Calculated properties

compound	space group	functional	result	lab value
Mg4Bi2N	I4/mmm	r²SCAN	bulk modulus 60 GPa	-
In₄MgSc₂Y	R3̄m	r²SCAN	interband ε2 at 0.5 eV 71; interband ε2 at 0.75 eV 42; interband ε2 at 1 eV 41; interband ε2 at 1.25 eV 30; interband ε2 at 1.5 eV 28; interband ε2 at 2 eV 22	-
Ag5Zn2Ga5	C2/m	r²SCAN	formation energy 0.05 eV atom⁻¹	-
Pd₁₀CaSr	Pmmm	r²SCAN	mean Bader charge on strontium atoms 1.44 e; mean Bader charge on calcium atoms 1.48 e; mean Bader charge on palladium atoms -0.29 e	-
Sn₄InCa₅	P4/mmm	r²SCAN	EFG tensor eigenvalue Vzz for In -16.7 ×10²¹ V/m²; indium electric field gradient (EFG) asymmetry parameter 0.00; abs(CQ) for In 312 MHz; highest In NQR frequency 52.0 MHz	-
Zn₃N₂	Ia3̄	r²SCAN	modulus of rigidity (G) 65.6 GPa; elastic modulus 172 GPa; negative ratio of transverse to axial strain 0.31; crystal density 6.49 g cm⁻³; bulk modulus (K) 152 GPa; universal elastic anisotropy index 0.15	density = 6.22 g/cm³ (cubic, 298 K)
PaThO₄	R3̄m	r²SCAN	Pa-projected spin moment magnitude from a calculation with spin-orbit coupling 0.61 μ_B; total spin moment M_spin with spin–orbit coupling (SOC) 0.89 μB per formula unit	-
CuCaSrTe₃	Cmcm	r2SCAN+rVV10	bulk resistivity times mean free path along the axis where the product is largest 92.2 ×10⁻¹⁶ Ω m²	-
PuAuCsS₃	Cmcm	r2SCAN+rVV10	effective mass of holes in the c direction 0.72 m_e; effective mass of holes in the a direction 3.0 m_e	-
TiRhPtIn	I-4m2	r²SCAN	interband ε2 at 3 eV 26; interband ε2 at 5 eV 7.8	-
In₄ZnPd₅	P4/mmm	r²SCAN	energy width ΔE of the hyperbolic window 0.00 eV; avg. Im ε_inter for λ from 800 to 2500 nm 15	-
Cd₄Pd₁₃Pr₆	Im3̄m	r²SCAN	electronic DOS at the Fermi energy 0.30 per eV per atom	-
PdSb2O6	P321	r²SCAN	orbital-resolved DOS at EF for Pd 4d (eV⁻¹ per Pd atom) 0.53; orbital-resolved DOS at EF for Sb 5s (eV⁻¹ per Sb atom) 0.013; orbital-resolved DOS at EF for Sb 5p (eV⁻¹ per Sb atom) 0.008; orbital-resolved DOS at EF for O 2p (eV⁻¹ per O atom) 0.097	-
ZnPd₂Ba₂	C2/c	r²SCAN	modulus of rigidity (G) 15.4 GPa; elastic modulus 41.4 GPa; negative ratio of transverse to axial strain 0.34; crystal density 6.95 g cm⁻³; bulk modulus (K) 42.8 GPa; universal elastic anisotropy index 0.52	-
Hf4SnC3	P63/mmc	r²SCAN	mean atomic volume 14.9 A^3/atom	-
VMnBaF₇	C2/c	r2SCAN+U shifted to the HSE06 gap	RI (long-wavelength limit) 1.58; high-frequency dielectric constant ε∞ 2.49; real part of the complex refractive index at 589 nm 1.60; Δn (long-wavelength limit) 0.039; 589 nm birefringence 0.043; V-number 47	-
Sn₃La₉N₂	P3̄m1	r²SCAN	total spin moment M_spin with spin–orbit coupling (SOC) 3.17 μB per formula unit	-
Ga₂CaSb₂O₇	R32	HSE06	computed Eg (direct) 4.52 eV; computed Eg^SOC 4.25 eV; computed Eg^dir (with SOC) 4.51 eV	-
BaTa(BF4)F6	P2/c	r²SCAN	formation energy -3.63 eV atom⁻¹	-
Pb2BiAuTe2S3	Pmmn	r2SCAN+rVV10	interband ε2 at 3 eV 27; interband ε2 at 5 eV 8.3	-
K2Cr2TiS6	C2/m	r²SCAN	site-averaged Cr spin moment (incl. induced contributions) 3 μ_B	-
Ga₃Sc₁₀Ge₃	P6̄2m	r²SCAN	bulk modulus 83 GPa	-
Au₃CaBa₅	P2/m	r²SCAN	EFG tensor eigenvalue Vzz for Ca 2.83 ×10²¹ V/m²; calcium electric field gradient (EFG) asymmetry parameter 0.55; abs(CQ) for Ca 2.79 MHz; highest Ca NQR frequency 0.579 MHz	-
WRb₃I₂F₆	C2/m	r2SCAN+U shifted to the HSE06 gap	index of refraction along a at a wavelength of 589 nm 1.56; b-axis refractive index at 589 nm 1.57; c-axis refractive index at 589 nm 1.60	-